First-principles data

We ran rev-vdW-DF2 on HCOOH on the bare ruthenium (0001) surface (0.99 intact molecules per nm²) (remark: at best metastable, as a reacted form is lower in r2SCAN+rVV10) and found that its shortest bond length between an O atom of the adsorbate and an Ru atom of the surface is 2.17 angstrom.
We ran HSE on titanium at the hafnium position paired with the oxygen vacancy in HfO2 in Pca21 (most stable configuration of each charge state) (remark: the supercell may bias an open shell's anisotropy; its two charges lie on unlike sites or axes; not checked against measurements) and found that its defect level E(+2/+1) − E_v, hydrostatic strain with ΔV/V₀ = -1.5% is 3.390 eV, its defect level E(+2/+1) − E_v, hydrostatic strain with ΔV/V₀ = +1.5% is 3.324 eV, its ε(+2/+1) − E_VBM at -2% biaxial (001) strain is 3.368 eV, its ε(+2/+1) − E_VBM at +2% biaxial (001) strain is 3.333 eV, its CTL (+2/+1) referenced to the valence band edge at -1% strain, uniaxial loading along [100] is 3.348 eV and its CTL (+2/+1) referenced to the valence band edge at +1% strain, uniaxial loading along [100] is 3.367 eV.
We ran rev-vdW-DF2 on the CoF2 adsorbate on Co(0001) (remark: this method missed its lab check) and found that its surface binding energy of the adsorbate, E_b (negative if bound) is -2.77 eV and its formation energy referenced to solid Co and gas-phase HF and H2 is -0.30 eV.
We ran HISS on the zinc vacancy in InGaZnO4 in P2/m (cation-ordered cell, M = 0 μB at charge 0, M = 1 μB at charge -1, metastable structure in charge state 0) (remark: one charge is never the lowest (negative U); may be a broken-symmetry spin state; the carrier changes its orbital on the way; from an extrapolated curve; such barriers missed their lab check, and real ones can be far lower) and found that its classical hole capture barrier at charge -1 from the configuration coordinate diagram is 0.00 eV.
We ran rev-vdW-DF2 on Sc3P2 in Pnma (remark: not checked against measurements) and found that its ΔG_f(200 °C) in the harmonic approximation, relative to solid Sc and black P is -1.329 eV atom⁻¹, its ΔG_f(300 °C) in the harmonic approximation, relative to solid Sc and black P is -1.324 eV atom⁻¹ and its ΔG_f(400 °C) in the harmonic approximation, relative to solid Sc and black P is -1.320 eV atom⁻¹.
When manganese at the tantalum position in theta-TaN is calculated with RPBE (remark: not checked against measurements), the lowest principal value of the force dipole tensor (positive when it dilates the crystal) is -9.0 eV, the intermediate eigenvalue of the elastic dipole tensor (positive for lattice expansion) is -3.0 eV and the highest principal component of the elastic dipole tensor, P_max (positive for expansion of the host) is -3.0 eV.
We ran HSE06 on r2SCAN geometries on silver diffusing by the vacancy mechanism in Nb2N in P-31m (substituting for Nb, as a complex with a vacant Nb site) (remark: not checked against measurements; a hybrid on so coarse a k-mesh is unreliable in a metal; activation energies built on it missed their lab check) and found that its migration energy in the (001) plane is 3.49 eV.
We ran r2SCAN+rVV10 on a free-standing (010) film of 6 cation layers cut from antipolar orthorhombic (Pbca) Hf0.5Zr0.5O2 (indexed on a 10.0 × 5.2 × 5.1 Å cell, Hf and Zr in alternate planes, with 2 H2O taken up on each face per 51 Å² cell) (remark: not checked against measurements) and found that its energy measured from the monoclinic (P21/c) bulk and a reservoir of free H2O at 0 K is 172.0 meV per cation and its bulk energy difference ΔE, parent phase minus monoclinic (P21/c) phase is 21.6 meV per cation.
When one Fe atom on free-standing monolayer 1H-WS2 with a vacancy of one W and three of its S neighbours (cut from the upper face) (where it lands from below) is calculated with r2SCAN+rVV10, the q_Bader(Fe) is 0.68 e, the μ_Fe (Hirshfeld) is 2.70 Bohr magnetons, the spin moment of the whole cell (N↑ − N↓) is 2 Bohr magnetons, the minimum Fe–S distance is 2.22 angstrom and the minimum Fe–W distance is 3.01 angstrom.
We ran r2SCAN on r2SCAN+rVV10 geometries on a C atom (in C3H7Cl2Si; bonded to 2 H, C and Si) of reacted Si(nPr)Cl3 (split into C3H7Cl2Si (on Ti) and Cl (on Ti)) on pristine TiN (100) facet (0.86 nm⁻² coverage) (remark: other products may be lower; the hole is probably overscreened in this small cell; a charge-transfer final state, so the main line may lie higher) and found that its Bader charge on C in the core-hole state, including the charge of the hole is -1.36 e and its change in adsorbate Bader electron population from the ground state to the core-hole state (overestimates electron transfer) is 0.48.
When the reaction O-H* + Hf(MeCp)2Me2 → O-Hf(MeCp)2Me* + CH4 (Hf(MeCp)2Me2 = dimethylbis(methylcyclopentadienyl)hafnium) at a full inhibitor layer of bis(dimethylamino)dimethylsilane (bound by SiMe2(NMe2)2 + H* → SiC4H12N* + C2H7N; 2.1 per nm²), less one molecule per cell, on a-SiO2 (4.1 OH/nm²) (1.45 nm² surface unit cell, gas-phase pressure of 10 Pa) is calculated with transition-state theory on r2SCAN+rVV10 (remark: not checked against measurements; one patch of a glass that a learned potential made; the reference layer relaxed to a lower form; the slab has a lower form; with estimated vibrations), the Arrhenius activation energy at 250 °C, relative to the adsorbed state is 0.82 eV, the lg(A/s⁻¹) for the forward reaction of the adsorbed reactant, T = 250 °C is 11.9, the log10(k/s⁻¹) from the adsorbed state at 250 °C is 4.0, the log10(k_rev/s⁻¹) at 250 °C is -8.9 and the log10 of the reaction probability at 250 °C is -7.0.
We ran r2SCAN+rVV10 on a Ge dangling bond (backed by two Ge and one O) near the interface of Al2O3 on Ge(001) (0.3 Å into the Ge from interface 2, the lower (001) face of Ge against Al2O3, total charge 0, reaction: Ge• + HF → Ge-F + H) (remark: one path at one site in one model; the released atom ends up bonded, not free; a doubtful saddle; no saddle lies above both ends; not checked against measurements) and found that its transition-state energy relative to the isolated neutral dangling bond and gas-phase HF is -0.19 eV.
We ran ωB97M-V//ωB97X-D3(BJ) on Br⁺ elimination from TaCl2Br2⁺ in vacuum to yield TaCl2Br (remark: not checked against measurements; a ground state's spin is unsure) and found that its energy change on dissociation at 0 K is 8.25 eV.
When the reaction Mo(CO)6 → Mo(CO)5* + CO* at a full inhibitor layer of hexafluoroacetylacetone (enol) (bound by Hhfac → C5HO2F6* + ½ H2; 2.6 per nm²) on bare Mo(110) (1.54 nm² cell) is calculated with optB88-vdW//r2SCAN+rVV10 (remark: not checked against measurements; the inhibitors move aside, over an unknown barrier; the top may be a constrained point on the way into the layer), the E_TS relative to the separated reactants is 3.51 eV and the shift of the transition-state energy by the inhibitor, inhibited less uninhibited surface, each at its best site is 7.83 eV.
When the self-adatom on the (111) surface of face-centered cubic copper (larger supercell (150 sites), unreconstructed surface) is calculated with RPBE (remark: not checked against measurements), the formation energy referenced to the bulk is 0.69 eV.
We ran r2SCAN-D4//ωB97X-D3(BJ) on the reactant complex of the gas-phase abstraction Ni(acac)2 + OH → Ni(CH3C(O)CHC(CH2)O)(acac) + H2O (quartet; acac: acetylacetonate) (remark: not checked against measurements; a ground state's spin is unsure) and found that its enthalpy at 298 K with respect to the infinitely separated reactants is -152.8 kJ/mol.
We ran B3LYP-D4/C-PCM on the first intermediate in the aqueous cleavage of the Si-Cl bond of SiCl3-Cl by water (helped by HF) (3 further explicit waters, etchant at 1 mol/L, associative path; at this point: adduct) and found that its Si–Cl distance to the leaving group is 2.271 angstrom, its d(Si–F) of the new bond is 1.692 angstrom and its bond angle between the newly attached and departing groups is 180 degrees.
When a ligand-transfer intermediate in the gas-phase reaction IrF6 + Zn(C2H5)2 → Ir(C2H5)F5 + Zn(C2H5)F (quartet, whose only reacting bonds are the old Ir-F and the new Zn-F) is calculated with ωB97X-D3(BJ), the length of the Ir–F bond that is cleaved in the reaction is 1.98 angstrom, the Ir-F MBO (bond broken on reaction) is 0.48, the length of the Zn–C bond that is cleaved in the reaction is 3.83 angstrom, the Zn-C MBO (bond broken on reaction) is 0.00, the d(Ir–C) for the bond formed by the reaction is 4.32 angstrom and the Mayer bond index of the Ir-C bond that the reaction creates is 0.00.
We ran r2SCAN+rVV10 on a short-circuited metal-ferroelectric-metal capacitor of P4mm PbZr0.5Ti0.5O3(001) with SrO-terminated SrRuO3(001) as the metal (17 cation planes thick, ending in (Zr,Ti)O2, ordered alloy, cubic perovskite SrRuO3 strained to fit the film, abrupt single-domain model, at the interface that the polarization points toward) (remark: not checked against measurements) and found that its N_contacts/A for Ti(film)–Sr(electrode) is 12.6 per nm², its minimum Ti(film)–Sr(electrode) interatomic distance d_min is 3.59 angstrom, its mean interfacial bond length between film Ti and electrode Sr is 3.59 angstrom, its N_contacts/A for Zr(film)–Sr(electrode) is 12.6 per nm², its minimum Zr(film)–Sr(electrode) interatomic distance d_min is 3.64 angstrom and its mean interfacial bond length between film Zr and electrode Sr is 3.64 angstrom.
When RP-structured Sr5Ti4O13 ((001) film clamped to the lattice of SrMoO3, space group Cmc21) is calculated with LDA (remark: not checked against measurements), the calculated bandgap is 2.0 eV.
We ran rev-vdW-DF2//r2SCAN+rVV10 on the reaction Mg* + Cl* + CH4(g) → Mg(CH3)* + HCl(g) at a top Mg atom (originally bonded to 5 Cl) on (10-14) MgCl2 surface (1.56 nm² supercell) (remark: not checked against measurements) and found that its reaction energy for uptake of the ligand is 2.71 eV.
We ran r2SCAN+rVV10 on Be-substituted rocksalt MgO (2 Be_Mg per 16-f.u. cell) (one quasi-random cell, (111) film at 0% biaxial strain, space group Cm) (remark: not checked against measurements) and found that its mean bond distance around Be is 1.627 angstrom, its shortest Be–ligand distance is 1.595 angstrom, its ECN of Be is 3, its maximum displacement of beryllium atoms from their ideal sites is 0.78 angstrom, its mean bond distance around Mg is 2.083 angstrom and its shortest Mg–ligand distance is 1.988 angstrom.
When the surface reaction CH2CCHC_ads → CH2C_ads + CHC_ads over Ir(111) is calculated with RPBE//rev-vdW-DF2, the transition-state energy relative to the adsorbed reactant is 1.47 eV.
When the oxygen vacancy paired with the titanium vacancy in anatase TiO2 (most stable configuration of each charge state) is calculated with HSE (remark: energies and stresses disagree on it; not checked against measurements), the relaxation volume of the defect with charge -2, electron chemical potential at the VBM is 8.1 Å³ and the Ω_rel for q = -2 with E_F at the conduction-band minimum is 8.5 Å³.
We ran HSE06-D3(BJ)//r2SCAN+rVV10 on the reaction Al* + 3 F* + pyridine(g) → Al vacancy + AlF3(py)(g) (py = pyridine) at a top Al atom (originally bonded to 3 O and 3 F) on fluorinated α-Al2O3(0001) with 15.3×10¹⁴ F/cm² (1.37 nm² supercell) (remark: not checked against measurements) and found that its overall reaction energy, normalized per atom removed is 2.67 eV.
When the NH3-promoted aqueous-phase hydrolysis of the Ge-Si linkage in the GeH2(SiH3)-SiH3 cluster representing SiGe (microsolvated by 3 additional H2O, c(etchant) = 1 mol/L, direct path without an adduct) is calculated with PBE0-D3(BJ)/SMD//B3LYP-D4 (remark: this method missed its lab check; ωB97M-V's barriers for Ge and SiGe are far above those from measured etch rates), the activation free energy at 25 °C (largest rise from the reactants or any earlier minimum) is 152.8 kJ/mol and the log10 of the Eyring rate constant per bond (s⁻¹) at 25 °C and 1 M etchant is -14.0.
We ran PBEsol on HSE06 geometries on interstitial arsenic in zincblende GaAs in F-43m (charge 0, spin 1/2, about Cs symmetry, nucleus: As with 4 Ga at 2.43 to 2.48 Å, 4.63 Å from the atom with the most spin, mean of 2 alike) (remark: the sign means little, as η is near 1) and found that its eQV_zz/h at the ⁷⁵As nucleus is 7.51 MHz.
When an O atom (bonded to 1 In and 3 Zn at 1.89 to 2.26 Å) in amorphous indium zinc oxide with an atomic In:Zn ratio of 1:1 (quenched structure 4, no defects) is calculated with r2SCAN with semicore states (remark: such values missed their lab check; a learned potential made the glass), the ¹⁷O quadrupole coupling C_Q (eQV_zz/h) is -2.22 MHz.
We ran r2SCAN + Boltzmann transport with electron-phonon scattering on BaCu2Ga in R-3m (remark: this method missed its lab check) and found that its ρ_a(295 K), phonon-limited is 15.2 micro-ohm cm, its ρ_c(295 K), phonon-limited is 139 micro-ohm cm, its 295 K lattice-scattering resistivity ρ_ph (harmonic mean over the three principal axes) is 21.7 micro-ohm cm and its carrier mean free path of the electrons at 295 K, as the ρλ product over the electron-phonon resistivity is 5.85 nm.
We ran r²SCAN on slip by 1/2[1-11] on (110) in IrAl in Pm-3m (under 2% tensile biaxial strain in the plane) and found that its length of the slip vector, b is 2.644 angstrom.
We ran GGA-PBEsol on 6.25 cat.% Y + 6.25 cat.% Ga co-doped tetragonal Hf0.5Zr0.5O2 (P42/nmc) with compensating O vacancies on 3.12% of O sites (fully relaxed, single Hf14Zr14Y2Ga2O62 SQS) (remark: the same calculation in r2SCAN+rVV10 missed its lab check; the tetragonal cell is distorted, and is tetragonal only on average; the cell is held, and may deform if free) and found that its mean static relative permittivity at constant strain is 43.7, its minimum principal value of the static relative permittivity tensor at fixed strain is 23.3, its intermediate principal static κ at fixed strain is 46.2 and its largest eigenvalue of the static dielectric tensor at fixed strain is 61.5.
We ran HSE on interstitial oxygen paired with interstitial oxygen in bixbyite In2O3 (most stable configuration of each charge state) (remark: not checked against measurements) and found that its minimum principal component of the elastic dipole tensor, charge state -2, Fermi level at the valence band maximum (positive for expansion) is 17.2 eV, its elastic dipole tensor, middle principal component, q = -2, E_F at VBM, positive if the defect expands the lattice is 20.2 eV and its largest principal value of the elastic dipole tensor in charge state -2 with the Fermi level at the VBM (positive for lattice expansion) is 21.6 eV.